Compound  Space group  experimental value  Theory  Remark  Result
K2IrCl5·H2O  Pnma  -  DFT-r2SCAN  -  electron effective mass 0.90 m_e
Ba2Pt2Au  C2/c  -  DFT-r2SCAN  -  plasma frequency 2.44 eV; rms Fermi velocity 4.65 ×10⁵ m/s; resistivity times mean free path 41.7 ×10⁻¹⁶ Ω m²; lowest plasma frequency 1.78 eV; highest plasma frequency 3.23 eV; resistivity times mean free path along best axis 26.9 ×10⁻¹⁶ Ω m²
ZrMnSi  Pnma  -  DFT-r2SCAN  metallic, and in good metals electrons carry most of the heat  bulk over shear modulus 1.28; longitudinal sound speed 6.62 km/s; transverse sound speed 4.09 km/s; mean sound speed 4.51 km/s; Debye temperature 530 K; minimum lattice thermal conductivity 1.3 W/(m K)
Cr3Nb(PO4)6  R3  -  DFT-HSE06  -  sizes of the largest moments within atomic spheres (Cr) 1.71 μB
CsRbFeCl4  P-1  -  r2SCAN+U+rVV10  -  electrons per atom (filled shells, Cs 5p) 6.0; band centre from the valence band top (filled shells, Cs 5p) -7.41 eV; electrons per atom (filled shells, Rb 4p) 6.0; band centre from the valence band top (filled shells, Rb 4p) -10.00 eV; electrons per atom (filled shells, Fe 3d) 6.2; band centre from the valence band top (filled shells, Fe 3d) -3.67 eV
LaRh4O8  R-3m  -  DFT-r2SCAN  -  electrons per atom (filled shells, La 5d) 1.1; band centre from the Fermi level (filled shells, La 5d) -4.74 eV; electrons per atom (filled shells, La 4f) 0.3; band centre from the Fermi level (filled shells, La 4f) -3.12 eV; electrons per atom (filled shells, Rh 4d) 7.2; band centre from the Fermi level (filled shells, Rh 4d) -2.78 eV
Tb3Si2S8I  C2/c  -  DFT-r2SCAN  -  elastic constant (C46) -1.1 GPa
filled skutterudite LaCo4P12  -  -  DFT-r2SCAN  -  mean Bader basin volume (La) 18.1 Å³; mean Bader basin volume (Co) 10.3 Å³; mean Bader basin volume (P) 14.8 Å³
Y2Zn3Sn  Pmm2  -  DFT-r2SCAN  -  theoretical band gap with spin-orbit coupling 0.00 eV
V3WMo3  P21/m  -  DFT-r2SCAN  -  mean Bader charge (V) 0.63 e; mean Bader charge (W) -0.89 e; mean Bader charge (Mo) -0.33 e
Al2O3  Pbcn  Al2O3 (α, R-3c): band gap = 8.7 eV (single crystal)  GW (G0W0 from r2SCAN)  -  theoretical least direct gap 8.99 eV; quasiparticle weight at valence top 0.82; quasiparticle weight at conduction bottom 0.86
NiZr3S6  P-31c  -  DFT-r2SCAN  -  formation energy -1.6 eV/atom
LiAgFeBr5  C2/c  -  r2SCAN+U+rVV10  -  Neel temperature 25 K; mean field temperature 35 K; Curie Weiss temperature -28 K; magnon bandwidth 4.0 meV; fastest magnon speed 2.6 km/s; slowest magnon speed 0.90 km/s
As2Se3  Pnma  -  r2SCAN+rVV10  -  hole mass (along b) 0.79 m_e; hole mass (along c) 2.5 m_e; hole mass (along a) 11 m_e
Ba8Sb5S  I-4  -  r2SCAN+rVV10  -  elastic constant (C11) 64.5 GPa; elastic constant (C12) 16.5 GPa; elastic constant (C13) 14.0 GPa; elastic constant (C33) 54.1 GPa; elastic constant (C44) 10.9 GPa; elastic constant (C66) 15.5 GPa
Cu2HfGa  Fm-3m  -  DFT-r2SCAN  -  bulk modulus 149 GPa